DFT results

crystal, space group, method, magnetization M [Bohr magnetons per atom]
PbCoOSe, No. 63, WC, 0.7